Computed values

According to optB86b-vdW on r²SCAN geometries, Fe migration by the vacancy mechanism in RuTi in Pm-3m (on Ti's site, paired with a vacancy of Ti, rich limits set by the pure elements or spontaneous vacancies, ignoring other compounds) (remark: the same calculation in r2SCAN missed its lab check; an upper bound; diffusion in real samples may be far faster) has an activation energy for diffusion including vacancy formation in the ruthenium-rich limit of 4.67 eV and an activation energy for diffusion including vacancy formation in the titanium-rich limit of 6.20 eV.
According to r²SCAN + one-dimensional multiphonon theory with HSE06 coupling, substitutional Bi paired with substitutional C (BiSi–CSi) in c-elemental silicon (spin state with total moment 0 μB for defect charge +1 and 1 μB for defect charge 0) (remark: from an extrapolated curve; depends on where the coupling is taken; such values missed their lab check badly, and real capture can be far faster) has a direct multiphonon hole capture cross-section at 300 K, charge state 0 of 3.1e-17 cm².
At the HSE06 ΔSCF on r²SCAN geometries level, an In atom (with a share of the trapped electrons; neighbours O at 2.11, 2.17, 2.20 and 2.31 Å; nearest metal Ga at 2.64 Å; 1.86 Å from the defect) at an O vacancy with one H 2.9 Å away (charge -1; as H on metal; the missing O was bonded to 1 In, 1 Ga and 2 Zn; the metals nearest to the vacant site are Ga at 1.7 Å, In at 1.9 Å, Zn at 2.2 Å, Zn at 2.3 Å and In at 3.6 Å) in amorphous In-Ga-Zn-O (In:Ga:Zn = 3:2:1) (remark: not checked against measurements; a learned potential made the glass; it may ionize in a larger cell; metals trap two of the electrons, and in HSE06 such forms are almost never as stable as charge +1; without the cell's charged background, about 0.2 eV higher per unit of positive charge) shows an In 3d XPS binding energy shift vs. the mean over In atoms in the defect-free film of -0.02 eV.
According to RPBE on r²SCAN geometries, Os diffusion by exchange with a vacancy in niobium(III) nitride in P-6m2, #187 (Nb-substitutional, in a pair with V_Nb, rich limits at Δμi = 0 or zero vacancy formation energy, whichever is reached first, without other compounds) (remark: the same calculation in r2SCAN missed its lab check; diffusion in real samples may be far faster) has an activation energy for diffusion including vacancy formation in the niobium-rich limit of 5.16 eV and an activation energy for diffusion including vacancy formation in the nitrogen-rich limit of 3.25 eV.
According to r²SCAN-D4/SMD//B3LYP-D4 with 12 explicit outer waters, the substitution of Br⁻ for H2O in [CoBr(H2O)5]⁺ to form [CoBr2(H2O)4] in aqueous solution (remark: the same calculation in ωB97M-V/SMD missed its lab check; the method's mean absolute error on like measurements is 2.9 log units) has a binding constant expressed as log10 K at 25 °C of -3.1.
At the PBEsol on HSE06 geometries level, C on O's site next to Ta on Hf's site in HfZrO4 in Pc (polar orthorhombic phase, Hf and Zr in alternate (001) planes, charge 0, spin 1/2, on the O site with 2 Hf and 1 Zr at a mean 2.11 Å, about C1 symmetry, nucleus: Zr with 6 O at 2.04 to 2.30 Å and 1 C at 2.26 Å, 2.26 Å from the atom with the most spin) (remark: not checked against measurements; this charge is never the stable one; the sign means little, as η is near 1) shows a CQ(⁹¹Zr) of 14.5 MHz.
According to rev-vdW-DF2, an ordered monolayer of the phosphonic acid C11H25O4P (R-PO(OH)2 → RPO3H* + ½ H2, R = 11-hydroxyundecyl) on pristine TiN(100) (grafting density 4.48 molecules/nm², 2 per simulation cell) (remark: this kind of calculation missed its lab check; such tilts were far too large) has a mean θ_tilt (tail axis to surface normal) of 39 deg.
According to PBEsol on r²SCAN+rVV10 geometries, a slab model of the tetragonal HfO2 (101) surface (P42/nmc, free-standing, 6 cation layers) (indexed on a 3.6 × 3.6 × 5.2 Å cell, with 2 H2O taken up on each face, doped with 2 Gd for Hf and 1 O vacancy per 45 Å² cell, dopants in the second cation layer at the face with the lower vacuum level before doping) (remark: not checked against measurements; sensitive to the arrangement of H) has a vacuum-level step of the doped film minus that of the undoped film (each as the originally higher-level face minus the other) of 1.10 eV.
According to DD-PBE0 on HSE06 geometries, a F dopant on an O site paired with an Y dopant on a Ge site (FO–YGe) in alpha-quartz germanium(IV) oxide in P3121, #152 (charge +1, spin 1/2, about C1 symmetry, nucleus: F with 1 Ge at 1.82 Å and 1 Y at 2.19 Å, part of the defect, 2.94 Å from the atom with the most spin) has an isotropic ¹⁹F hyperfine coupling constant of -4.65 MHz, a ¹⁹F dipolar hyperfine coupling T (A∥ = A_iso + 2T) of 2.20 MHz and a ∫(ρ↑ − ρ↓) dV over the atom's Voronoi cell of -0.001 electrons.
At the B3LYP-D4/C-PCM level, the fifth transition state in the aqueous cleavage of the Si-N bond of Si(NH2)(OH)2-NHSiH3 (a cluster model of silicon nitride) by water (helped by NH3) (3 further explicit waters, etchant at 1 mol/L, associative path; at this point: Si-N breaks) shows a Si–N_LG distance (LG: leaving group) of 2.346 angstrom and an unsigned wavenumber of the imaginary mode of 145 cm^-1.
According to LAK on r²SCAN geometries, an O atom (bonded to 2 Ga and 1 Zn; 2.85 Å from the defect) at an O vacancy holding two H (charge +2; as one H on metal and a hydroxyl; the missing O was bonded to 1 In, 1 Ga and 1 Zn; nearest metals Zn at 1.9 Å, Ga at 2.1 Å, In at 2.9 Å, Ga at 3.3 Å and Ga at 3.3 Å) in amorphous In-Ga-Zn-O (In:Ga:Zn = 1:2:1) (remark: such values missed their lab check; a learned potential made the glass) has an electric quadrupole coupling constant C_Q of the O-17 nucleus of 4.59 MHz.
According to HSE06 on r²SCAN geometries, an In atom (neighbours O at 2.00, 2.05, 2.12, 2.13 and 2.56 Å; nearest metal Ga at 3.17 Å; 4.63 Å from the defect) at an O vacancy (charge +1; the missing O was bonded to 3 Ga; nearest metals Ga at 1.8 Å, Ga at 2.1 Å, Ga at 3.0 Å, Zn at 3.1 Å and Ga at 3.5 Å) in amorphous In-Ga-Zn-O (In:Ga:Zn = 1:4:1) (remark: not checked against measurements; a learned potential made the glass; this method's Ga and In couplings were 30 to 70% too small in two measured radicals; the isotropic part lacks core polarization; this form is never the stable one in HSE06) has a ¹¹⁵In isotropic hyperfine coupling constant of 185 MHz, a principal ¹¹⁵In hyperfine coupling constant of least magnitude of 183 MHz, a ¹¹⁵In HFCC (intermediate-magnitude principal component) of 183 MHz and an A_max(¹¹⁵In) (hyperfine principal value of largest magnitude) of 190 MHz.
According to ωB97X-D3(BJ), the metathesis reaction SiH(CH3)3 + SiCl(CH3)3 → SiHCl(CH3)2 + Si(CH3)4 in the gas phase has a TS entropy at 298 K and 1 bar relative to separated reactants (singlet pathway, step 1 of 2) of -173.3 J/(mol K) and a zero-point part of the activation enthalpy with respect to the separated reactants in step 1 of the 2-step singlet mechanism of 3.5 kJ/mol.
According to RPBE//rev-vdW-DF2, the reaction SiH2I2* → SiHI2* + H* on Si-terminated PtSi(011) (axes b < a < c) precovered with 3.8 CH2CHCH2 per nm² (slab area 1.58 × 10⁻¹⁴ cm² per cell) (remark: the barrier may be too high, as the path starts above the reactants' lowest state; the layer rearranges into a higher form than its reference, and a lower one may exist; it binds differently on the clean surface) has a change in apparent activation energy relative to the clean surface, both measured from the gas phase of 0.98 eV.
At the r2SCAN level, the interstitial-interstitial C–N complex in cobalt metal in Fm-3m, #225 (supercell of 108 sites, d(C–N) = 4.32 Å, no host neighbors in common, CN(C–Co) = 6, CN(N–Co) = 6) shows a C magnetic moment of 0.15 Bohr magnetons and a N magnetic moment of 0.02 Bohr magnetons.
According to PBEsol on r²SCAN geometries, a Mg dopant on an Al site (Mg_Al) in vanadium aluminium carbide in P63/mmc, #194 (remark: not checked against measurements) has a solution energy of Mg relative to bulk Mg and bulk Al of 1.15 eV.
According to optB88-vdW//rev-vdW-DF2, the Al(C2H5)3 adsorbate on the NiAl(110) slab with mixed Al–Ni termination and a pre-existing adlayer of 2.1 PF3 units per nm² (slab area 0.94 × 10⁻¹⁴ cm² per cell) (remark: the same calculation in rev-vdW-DF2 missed its lab check on clean surfaces) has an adsorption energy E_ads (negative = bound) of -1.27 eV and a ΔE_ads relative to the clean surface (positive = weaker adsorption) of -0.02 eV.
According to r²SCAN+rVV10//rev-vdW-DF2, the ligand dissociation step Al(CH3CH(CH2)CH3)(CH2CHCH2)_ads → Al(CH3CH(CH2)CH3)_ads + CH2CHCH2_ads on the Al-terminated Ni2Al3(10-11) slab (remark: the same calculation in rev-vdW-DF2 missed its lab check; the saddle has no imaginary mode on a rigid slab; the barrier may be too low, as DFT didn't follow the whole path) has an activation energy from the adsorbed reactant of 0.21 eV.
According to LAK on r²SCAN geometries, an H atom (neighbours Zn at 1.62 Å (which has 3 O), In at 1.86 Å (4 O); nearest O at 2.46 and 2.50 Å; H at 2.20 Å) at an O vacancy holding two H (charge 0; as two H on metals; the missing O was bonded to 3 In and 1 Zn; nearest metals Zn at 1.9 Å, In at 2.1 Å, In at 2.2 Å, In at 2.8 Å and In at 3.0 Å) in amorphous In-Zn-O with In:Zn = 1:1 (remark: such values missed their lab check, which had only other elements; a learned potential made the glass) has a ²H quadrupole coupling constant C_Q of 0.075 MHz and a η (EFG) of 0.32.
According to LAK on r²SCAN geometries, an O atom (bonded to 3 Ga; 3.95 Å from the defect) at interstitial H (charge +1; as a hydroxyl; nearest metals Ga at 2.4 Å, Zn at 2.5 Å, Ga at 3.0 Å, Ga at 3.1 Å and Ga at 3.2 Å) in amorphous Ga-Zn-O with Ga:Zn = 5:1 (remark: such values missed their lab check; a learned potential made the glass) has an electric quadrupole coupling constant C_Q of the O-17 nucleus of 4.99 MHz.
At the HSE06 level, V_O + H near the interface of m-HfO2(001) on amorphous SiO2 (distance from interface 1 into the amorphous SiO2: 2.0 Å) (remark: one site in one model) shows a M_tot (spin) for charge state -1 of 0.00 Bohr magnetons, a shortest bond distance from the H atom, to a neighbouring Si, charge state -1 of 1.446 angstrom and a q_IAO(H), charge state -1 of -0.18 e.
At the RPBE//r²SCAN+rVV10 level, the reaction O-WCl4* + H2O → O-WCl3(OH)* + HCl (co-reactant's ligand exchange; following O-H* + WCl5 → O-WCl4* + HCl; the grafted W is bonded to one O and one OH of the surface) on a-InGaZnO4 with 6.9 OH/nm² (slab model with a 1.16 nm² lateral cell) (remark: r2SCAN+rVV10 missed its lab check on barriers; a higher saddle may lie on the way; a lower path may exist; charge probably enters the slab's conduction band, so it's sensitive to the k-mesh and method; one patch of a glass that a learned potential made; other bonds change too; the barrier may be largely the molecule's release from another site; the reference surface relaxed to a lower form; the starting fragment isn't quite the equation's) shows an energetic span δE, max(Ej − Ei) with state j after state i, desorption included of 1.27 eV.
At the ωB97M-V/C-PCM//B3LYP-D4 level, the aqueous cleavage of the Si-O bond of Si(OH)3-OH by OH⁻ with N(CH3)4⁺ (with 3 extra water molecules treated explicitly, 1 mol L⁻¹ preassembled etchant, via an associative pathway) (remark: this method missed its lab check; the change with temperature is unreliable) shows a log10 of the pseudo-first-order Eyring rate constant per bond in s⁻¹ at 80 °C and 1 mol/L preassociated etchant of 5.6.
At the DD-r²SCAN level, a La dopant on a Hf site paired with the Cu interstitial (La_Hf–Cu_i) in m-hafnium(IV) oxide (spin state with total moment 1 μB for defect charge +1 and 0 μB for defect charge 0) shows a ΔQ (+1/0) of 6.49 amu^½ Å and a maximum atomic displacement between charge states +1 and 0 of 0.66 angstrom.
According to r²SCAN+rVV10, the reaction Si-C + CH3OH → Si-OCH3 + H-C of one molecule with one Si-C bond in a-SiBCN containing 8 at.% H (Si28B24N54C8H10 cell) (in the reacted structure, from one site chosen for its low-lying saddle point, scissile bond 1.93 Å, target Si with a first shell of 3 N and 1 C, leaving C with 2 B and 2 Si at 95°, 112° and 129° to the scissile bond) (remark: the glass is a bond-switching model; other bonds change too) has an attacked-Si Bader charge of 3.13 e, a Bader charge q(C) of the leaving atom of -2.07 e, an AIM charge on the oxygen atom from the reactant molecule of -1.41 e and a net Bader charge on the transferring H of 0.12 e.
At the r²SCAN+rVV10 level, isolated Cu(ads) on biaxially strained Al(111) (ε = −3%, compressive) shows a place-exchange energy with a surface atom of -0.409 eV.
According to r²SCAN + a Boltzmann size-effect model, LuCu2 in Imma, #74 ((111)-oriented single crystal, current in the (111) plane at 90° to [1-10], completely diffuse boundary scattering at the surfaces) (remark: not checked against measurements; its bulk resistivity comes from a calculation that missed its lab check) has a film resistivity ρ at t = 5 nm, T = 295 K of 39.0 uOhm cm, a film resistivity ρ at t = 10 nm, T = 295 K of 31.7 uOhm cm and a film resistivity ρ at t = 20 nm, T = 295 K of 27.8 uOhm cm.
At the HSE06 level, an O atom (bonded to 1 Si at 1.62 Å and 1 Hf at 1.95 Å with an angle of 144°; 4.9 Å from the defect's centre; 2.0 Å into the amorphous SiO2 from the SiO2/HfO2 interface nearest the channel's upper face) at an O vacancy (charge 0; 0.6 Å into the amorphous SiO2 from the SiO2/HfO2 interface nearest the channel's upper face) in a stack of HfO2 on Si(110) with an interfacial SiO2 layer (remark: one small model of the interface) shows a ground-state IAO charge of O of -0.83 e.
According to HSE06 on r²SCAN geometries, an O atom (bonded to 1 In, 1 Ga and 2 Zn; 3.11 Å from the defect) at interstitial H (charge -1; as H on metal; nearest metals Ga at 1.6 Å, In at 1.9 Å, Zn at 2.7 Å, Zn at 3.0 Å and Ga at 3.2 Å) in amorphous In-Ga-Zn-O (In:Ga:Zn = 2:1:3) (remark: such values missed their lab check; a learned potential made the glass; usually not the lowest form at this charge) has an electric quadrupole coupling constant C_Q of the O-17 nucleus of 2.68 MHz.
According to RPBE on r²SCAN geometries, Os diffusion by exchange with a vacancy in IrAl in Pm-3m, #221 (substituting for Ir, as a complex with a vacant Ir site) (remark: not checked against measurements) has a binding energy of the solute–vacancy pair (positive values mean binding) of -0.06 eV.
According to HSE06, a C dopant on an O site paired with a Cl dopant on an O site (CO–ClO) in monoclinic zirconium(IV) oxide (charge 0, spin 1/2, on the O site with 4 Zr at a mean 2.21 Å and the O site with 3 Zr at a mean 2.09 Å, about C1 symmetry, nucleus: Zr with 6 O at 2.07 to 2.36 Å and 1 C at 2.21 Å, 2.21 Å from the atom with the most spin) (remark: this charge is never the stable one) has a CQ(⁹¹Zr) of -28.0 MHz, a quadrupole asymmetry parameter of 0.65, a ∫(ρ↑ − ρ↓) dV over the atom's Voronoi cell of 0.092 electrons, a local s-channel spin population (PAW-sphere projection) of 0.021 electrons, a l = 1 component of the spin population in the atom's PAW sphere of 0.009 electrons and an atomic d spin population ρd (PAW sphere) of 0.055 electrons.
At the binary-encounter-Bethe (BEB) theory on Hartree-Fock orbitals with an ωB97M-V threshold level, gaseous RhI3 (name: rhodium triiodide) (remark: not checked against measurements; a ground state's spin is unsure) shows a kiz (Maxwellian, Te = 2 eV) of 1.3e-15 m³/s and a kiz (Maxwellian, Te = 3 eV) of 8.4e-15 m³/s.